Calculations on KRbCdSnCl6 [R3, No. 146] with HISS+SOC (remark: doubtful: the cell and its end members may not have kept one structure) yield a mixing enthalpy with respect to R-3 Rb2CdSnCl6 and R-3 K2CdSnCl6 of 0.919 meV per atom.